Computed values

Within r2SCAN, CaSiN2 (Cmce) is found to have an electrons per atom (filled shells, Si 3p) of 1.1, a band centre from the valence band top (filled shells, Si 3p) of -4.78 eV, an electrons per atom (filled shells, N 2p) of 4.6 and a band centre from the valence band top (filled shells, N 2p) of -3.06 eV.
Within r2SCAN, Y6Ge3SeS2 (C2/m) is found to have an electrons per atom (filled shells, Y 4d) of 1.9, an electrons per atom (filled shells, Ge 4s) of 1.4, a band centre from the Fermi level (filled shells, Ge 4s) of -7.85 eV, an electrons per atom (filled shells, Ge 4p) of 3.2, a band centre from the Fermi level (filled shells, Ge 4p) of -1.40 eV and an electrons per atom (filled shells, Se 4p) of 4.7.
Within r2SCAN, Al12 Mg2 Ni7 (P-6) is found to have an electrons per atom (filled shells, Ni 3d) of 9.0, a band centre from the Fermi level (filled shells, Ni 3d) of -2.35 eV, an electrons per atom (filled shells, Al 3p) of 2.4 and a band centre from the Fermi level (filled shells, Al 3p) of -4.24 eV.
Within r2SCAN+U, Fe1 O4 P1 (Pna2_1) is found to have an electrons per atom (filled shells, Fe 3d) of 5.7, a band centre from the valence band top (filled shells, Fe 3d) of -5.18 eV, an electrons per atom (filled shells, P 3p) of 1.0, a band centre from the valence band top (filled shells, P 3p) of -4.93 eV, an electrons per atom (filled shells, O 2p) of 5.1 and a band centre from the valence band top (filled shells, O 2p) of -2.70 eV.
Within r2SCAN, La3GeSi (Pmmn) is found to have an electrons per atom (filled shells, Ge 4p) of 2.9, a band centre from the Fermi level (filled shells, Ge 4p) of -2.10 eV, an electrons per atom (filled shells, Si 3p) of 2.8 and a band centre from the Fermi level (filled shells, Si 3p) of -2.08 eV.
arsenopyrite-type RuSbTe (P2_1/c) was studied in r2SCAN, where its electrons per atom (filled shells, Ru 4d) equals 7.5, its band centre from the valence band top (filled shells, Ru 4d) equals -2.19 eV, its electrons per atom (filled shells, Sb 5s) equals 1.7, its band centre from the valence band top (filled shells, Sb 5s) equals -9.15 eV, its electrons per atom (filled shells, Sb 5p) equals 3.2 and its band centre from the valence band top (filled shells, Sb 5p) equals -2.98 eV.
SrIr2Si2 (P4/nmm) was studied in r2SCAN, where its electrons per atom (filled shells, Ir 5d) equals 8.2, its band centre from the Fermi level (filled shells, Ir 5d) equals -3.35 eV, its electrons per atom (filled shells, Si 3p) equals 2.8 and its band centre from the Fermi level (filled shells, Si 3p) equals -4.15 eV.
Within r2SCAN, Nb1 Ni2 Sb1 (P6_3/mmc) is found to have an electrons per atom (filled shells, Ni 3d) of 8.9, a band centre from the Fermi level (filled shells, Ni 3d) of -2.75 eV, an electrons per atom (filled shells, Nb 4d) of 4.4, a band centre from the Fermi level (filled shells, Nb 4d) of -3.19 eV, an electrons per atom (filled shells, Sb 5s) of 1.5 and a band centre from the Fermi level (filled shells, Sb 5s) of -11.45 eV.
Au1 Sn1 V2 (I4/mmm) was studied in r2SCAN, where its electrons per atom (filled shells, Sn 5p) equals 3.2 and its band centre from the Fermi level (filled shells, Sn 5p) equals -3.97 eV.
Within r2SCAN, Ni2 Pt8 Ta1 (C2/m) is found to have an electrons per atom (filled shells, Ta 5d) of 3.8, a band centre from the Fermi level (filled shells, Ta 5d) of -3.99 eV, an electrons per atom (filled shells, Ni 3d) of 8.7, a band centre from the Fermi level (filled shells, Ni 3d) of -2.02 eV, an electrons per atom (filled shells, Pt 5d) of 9.0 and a band centre from the Fermi level (filled shells, Pt 5d) of -3.68 eV.
Within r2SCAN+rVV10, CsRb2PaS4 (C2/m) is found to have an electrons per atom (filled shells, Cs 5p) of 6.0, a band centre from the valence band top (filled shells, Cs 5p) of -7.61 eV, an electrons per atom (filled shells, Rb 4p) of 6.0, a band centre from the valence band top (filled shells, Rb 4p) of -10.33 eV, an electrons per atom (filled shells, Pa 6d) of 2.7 and an electrons per atom (filled shells, Pa 5f) of 1.7.
Ga1 Ni4 Zn5 (C2/m) was studied in r2SCAN, where its electrons per atom (filled shells, Ni 3d) equals 9.0, its band centre from the Fermi level (filled shells, Ni 3d) equals -1.89 eV, its electrons per atom (filled shells, Zn 3d) equals 10, its band centre from the Fermi level (filled shells, Zn 3d) equals -7.38 eV, its electrons per atom (filled shells, Ga 4s) equals 1.4 and its band centre from the Fermi level (filled shells, Ga 4s) equals -7.23 eV.
Within r2SCAN, Ca1 F6 Ga1 Li1 (P-31c) is found to have an electrons per atom (filled shells, Ga 4s) of 0.4, a band centre from the valence band top (filled shells, Ga 4s) of -4.38 eV, an electrons per atom (filled shells, Ga 4p) of 0.6, a band centre from the valence band top (filled shells, Ga 4p) of -2.57 eV, an electrons per atom (filled shells, F 2p) of 5.7 and a band centre from the valence band top (filled shells, F 2p) of -1.09 eV.
Ag1 Ni1 Sn2 (P-3m1) was studied in r2SCAN, where its electrons per atom (filled shells, Ni 3d) equals 8.9, its band centre from the Fermi level (filled shells, Ni 3d) equals -1.95 eV, its electrons per atom (filled shells, Ag 4d) equals 9.8, its band centre from the Fermi level (filled shells, Ag 4d) equals -5.20 eV, its electrons per atom (filled shells, Sn 5s) equals 1.6 and its band centre from the Fermi level (filled shells, Sn 5s) equals -7.33 eV.
Ag2 Sn2 Y1 (I4/mmm) was studied in r2SCAN, where its electrons per atom (filled shells, Sn 5p) equals 3.2 and its band centre from the Fermi level (filled shells, Sn 5p) equals -3.20 eV.
La4Cu3O4S4 (I-42m) was studied in r2SCAN, where its electrons per atom (filled shells, La 5d) equals 1.3, its band centre from the Fermi level (filled shells, La 5d) equals -3.40 eV, its electrons per atom (filled shells, La 4f) equals 0.2, its band centre from the Fermi level (filled shells, La 4f) equals -2.47 eV, its electrons per atom (filled shells, Cu 3d) equals 9.7 and its band centre from the Fermi level (filled shells, Cu 3d) equals -2.10 eV.
La2Pd4AgSi3 (P-4m2) was studied in r2SCAN, where its electrons per atom (filled shells, Ag 4d) equals 9.8, its band centre from the Fermi level (filled shells, Ag 4d) equals -5.10 eV, its electrons per atom (filled shells, Si 3p) equals 2.9 and its band centre from the Fermi level (filled shells, Si 3p) equals -3.04 eV.
LiTlSeO4 (P63) was studied in r2SCAN, where its electrons per atom (filled shells, O 2p) equals 4.9 and its band centre from the valence band top (filled shells, O 2p) equals -2.29 eV.
At3 Ba6 P1 S2 (C2/m) was studied in r2SCAN+rVV10, where its electrons per atom (filled shells, Ba 5p) equals 5.9, its band centre from the Fermi level (filled shells, Ba 5p) equals -14.77 eV, its electrons per atom (filled shells, P 3p) equals 5.0, its band centre from the Fermi level (filled shells, P 3p) equals -2.32 eV, its electrons per atom (filled shells, S 3p) equals 5.4 and its band centre from the Fermi level (filled shells, S 3p) equals -4.01 eV.
Within r2SCAN, Au3 Ni1 Zn6 (P2_1/m) is found to have an electrons per atom (filled shells, Ni 3d) of 9.1, a band centre from the Fermi level (filled shells, Ni 3d) of -1.56 eV, an electrons per atom (filled shells, Au 5d) of 9.8, a band centre from the Fermi level (filled shells, Au 5d) of -5.26 eV, an electrons per atom (filled shells, Zn 3d) of 10 and a band centre from the Fermi level (filled shells, Zn 3d) of -7.83 eV.
Au1 Ni4 Zn5 (P4/mmm) was studied in r2SCAN, where its electrons per atom (filled shells, Ni 3d) equals 9.1, its band centre from the Fermi level (filled shells, Ni 3d) equals -1.86 eV, its electrons per atom (filled shells, Au 5d) equals 9.8, its band centre from the Fermi level (filled shells, Au 5d) equals -5.28 eV, its electrons per atom (filled shells, Zn 3d) equals 10 and its band centre from the Fermi level (filled shells, Zn 3d) equals -7.55 eV.
Ti6TaIn3 (P21/m) was studied in r2SCAN, where its electrons per atom (filled shells, In 5p) equals 2.6 and its band centre from the Fermi level (filled shells, In 5p) equals -2.62 eV.
Fe1 Na3 O3 (Cc) was studied in r2SCAN+U, where its electrons per atom (filled shells, Fe 3d) equals 5.8, its band centre from the valence band top (filled shells, Fe 3d) equals -4.72 eV, its electrons per atom (filled shells, O 2p) equals 5.3 and its band centre from the valence band top (filled shells, O 2p) equals -1.85 eV.
Within r2SCAN+rVV10, Pb3GaCl7 (C2/m) is found to have an electrons per atom (filled shells, Cl 3p) of 5.5 and a band centre from the valence band top (filled shells, Cl 3p) of -1.84 eV.
Mg1 N1 Ni2 Pd1 (P4/mmm) was studied in r2SCAN, where its electrons per atom (filled shells, Ni 3d) equals 8.7, its band centre from the Fermi level (filled shells, Ni 3d) equals -1.82 eV, its electrons per atom (filled shells, Pd 4d) equals 9.6, its band centre from the Fermi level (filled shells, Pd 4d) equals -2.81 eV, its electrons per atom (filled shells, N 2p) equals 4.5 and its band centre from the Fermi level (filled shells, N 2p) equals -5.86 eV.
Ce1 H1 Rh1 (Cmc2_1) was studied in r2SCAN, where its electrons per atom (filled shells, H 1s) equals 1.1 and its band centre from the Fermi level (filled shells, H 1s) equals -5.70 eV.
Within r2SCAN, Co9 La1 Y2 (R-3m) is found to have an electrons per atom (filled shells, La 5d) of 2.6, a band centre from the Fermi level (filled shells, La 5d) of -2.86 eV, an electrons per atom (filled shells, La 4f) of 0.2, a band centre from the Fermi level (filled shells, La 4f) of -1.86 eV, an electrons per atom (filled shells, Y 4d) of 2.3 and a band centre from the Fermi level (filled shells, Y 4d) of -2.41 eV.
Ba2 Se1 Te1 (R-3m) was studied in r2SCAN+rVV10, where its electrons per atom (filled shells, Ba 5p) equals 6.0, its band centre from the valence band top (filled shells, Ba 5p) equals -12.39 eV, its electrons per atom (filled shells, Te 5s) equals 1.9, its band centre from the valence band top (filled shells, Te 5s) equals -9.15 eV, its electrons per atom (filled shells, Te 5p) equals 5.4 and its band centre from the valence band top (filled shells, Te 5p) equals -0.84 eV.
Within r2SCAN, Bi3 Hf1 Nb1 O9 (P2_1) is found to have an electrons per atom (filled shells, Nb 4d) of 2.5, a band centre from the valence band top (filled shells, Nb 4d) of -3.78 eV, an electrons per atom (filled shells, O 2p) of 4.9 and a band centre from the valence band top (filled shells, O 2p) of -2.37 eV.
I3 La2 O1 (C2/m) was studied in r2SCAN+rVV10, where its electrons per atom (filled shells, I 5p) equals 5.2 and its band centre from the valence band top (filled shells, I 5p) equals -3.69 eV.
Within r2SCAN, Ag2 Ga1 La1 Sn1 (P4/nmm) is found to have an electrons per atom (filled shells, La 5d) of 2.1, a band centre from the Fermi level (filled shells, La 5d) of -2.04 eV, an electrons per atom (filled shells, La 4f) of 0.1, a band centre from the Fermi level (filled shells, La 4f) of -1.42 eV, an electrons per atom (filled shells, Ag 4d) of 9.7 and a band centre from the Fermi level (filled shells, Ag 4d) of -5.29 eV.
Within r2SCAN, Pd4 Pt1 Sb2 (P4/mmm) is found to have an electrons per atom (filled shells, Pd 4d) of 9.4, a band centre from the Fermi level (filled shells, Pd 4d) of -3.33 eV, an electrons per atom (filled shells, Pt 5d) of 9.1, a band centre from the Fermi level (filled shells, Pt 5d) of -3.31 eV, an electrons per atom (filled shells, Sb 5s) of 1.6 and a band centre from the Fermi level (filled shells, Sb 5s) of -10.43 eV.